Simulation summary

r2SCAN run on NbRuZn4 in F-43m finished: main component V_zz of the EFG tensor at Nb = 0.00 ×10²¹ V/m², main component V_zz of the EFG tensor at Ru = 0.00 ×10²¹ V/m², main component V_zz of the EFG tensor at Zn = -0.47 ×10²¹ V/m², EFG asymmetry (Zn) = 0.00, modulus of the zinc nuclear quadrupole coupling e²Qq/h = 1.39 MHz, position of the highest-frequency peak in the zinc NQR spectrum = 0.418 MHz
r2SCAN run on AuNp(PO4)2 in P-1 finished: valence band effective density of states N_v at 300 K = 2e+21 cm⁻³, energy separation to the next valence band of the same spin = 0.00 eV, separation of the valence-band edges of the two spin channels = 0.02 eV
r2SCAN+rVV10 run on Sb2S3 in P-1, No. 2 finished: electron band mass = 0.57 mₑ
r2SCAN run on NbSbO5 in C2/c, No. 15 finished: number of 2p electrons per oxygen atom in filled states = 4.9, VBM-referenced center of mass of the occupied O 2p partial DOS = -2.82 eV
r2SCAN+U run on K2Ce2CoO6 in C2/m, No. 12 finished: formation enthalpy = -2.61 eV/atom
r2SCAN run on GaCr2Se4 in Fd-3m finished: saturation magnetization = 0.52 T, spin polarization P at the Fermi energy = 70 %
r2SCAN run on Sr2IrPt3Ga4 in P-4m2, No. 115 finished: imaginary part of the interband dielectric function at 0.5 eV = 63, imaginary part of the interband dielectric function at 0.75 eV = 69, imaginary part of the interband dielectric function at 1 eV = 39, imaginary part of the interband dielectric function at 1.25 eV = 30, imaginary part of the interband dielectric function at 1.5 eV = 25, imaginary part of the interband dielectric function at 2 eV = 19
r2SCAN run on CaPdSi2 in Cmcm, No. 63 finished: formation enthalpy = -0.66 eV/atom
r2SCAN+U+rVV10 shifted to the HSE06 gap run on CsMnICl6 in C2, No. 5 finished: long-wavelength limit of the optical refractive index n_∞ = 2.06, optical permittivity ε_opt = 4.25, refractive index n (λ = 589 nm) = 2.19, double refraction at long wavelengths = 0.571, birefringence value (Δn) at λ = 589 nm = 0.738, direct absorption onset at α = 1 μm⁻¹ = 1.39 eV
r2SCAN run on K7Cu3O8 in P-1, No. 2 finished: electron band mass = 6.10 mₑ
r2SCAN+rVV10 run on In7Cl9 in Pa-3, No. 205 finished: mean Bader charge on indium atoms = 0.92 e, mean Bader charge on chlorine atoms = -0.71 e
HSE06 run on Rb2KBiBr6 in P2_1/c, No. 14 finished: theoretical bandgap energy = 4.41 eV
r2SCAN run on LaNi2 in I4_1/amd, No. 141 finished: formation enthalpy = -0.25 eV/atom [lab value: LaNi2 (phase not stated): formation enthalpy = -59.9 kJ/mol]
r2SCAN+rVV10 run on orthorhombic PdS2 finished: K/μ = 1.98, longitudinal elastic wave velocity (v_l) = 4.24 km/s, transverse speed of sound = 2.33 km/s, average sound velocity = 2.60 km/s, characteristic Debye temperature Θ = 289 K, minimum lattice contribution to the thermal conductivity = 0.69 W/(m K)
r2SCAN+rVV10 run on RbNpPo2 in R-3m, No. 166 finished: theoretical minimum direct energy gap = 1.13 eV
r2SCAN run on Sr2SnSi2 in Cmmm finished: mean Bader charge on strontium atoms = 1.33 e, mean Bader charge on tin atoms = -0.90 e, mean Bader charge on silicon atoms = -0.88 e
r2SCAN run on YScMgGa in F-43m, No. 216 finished: 450 nm reflectance = 52 %, 550 nm reflectance = 52 %, 633 nm reflectance = 58 %, 650 nm reflectance = 57 %
r2SCAN run on Zn2Al7 in P-31m finished: unscreened free-electron (Drude) plasma energy = 11.13 eV, lowest plasmon frequency = 15.67 eV, localised surface plasmon Q factor (−ε_1/ε_2) for 633 nm light = 1.4, solar energy absorption of an opaque layer = 10 %, light transmittance τ_v of a 10 nm layer = 8 %, spectral extent of optical hyperbolicity = 0.00 eV
r2SCAN+rVV10 run on AgCuSnTe3 in P2_1/m, No. 11 finished: number of 5p electrons per tin atom in filled states = 2.1, number of 5s electrons per tellurium atom in filled states = 1.8, centre of gravity of the occupied Te 5s states with respect to the Fermi energy = -11.39 eV, number of 5p electrons per tellurium atom in filled states = 4.4, centre of gravity of the occupied Te 5p states with respect to the Fermi energy = -2.96 eV
r2SCAN+rVV10 run on Sr2ZnBi5 in I4mm, No. 107 finished: mean Bader charge on strontium atoms = 1.35 e, mean Bader charge on zinc atoms = -0.08 e, mean Bader charge on bismuth atoms = -0.53 e
r2SCAN run on Li6Sr3Pb5 in Immm, No. 71 finished: ρλ figure of merit along the worst transport axis = 59.5 ×10⁻¹⁶ Ω m²
r2SCAN run on WFeRuZn in F-43m, No. 216 (remark: With all its spins parallel, the crystal lies 92 meV per spin above this order in r2SCAN, which is far less than in the model. So its spins don't follow the model, and none of these values can be relied on) finished: Curie-Weiss temperature θ_CW = -1290 K
r2SCAN+U run on Mn5Nb(PO4)6 in P1 finished: bulk modulus = 116 GPa
r2SCAN run on Mg2Cu3 in Cmce, No. 64 finished: imaginary part of the interband dielectric function at 3 eV = 6.7, imaginary part of the interband dielectric function at 5 eV = 3.5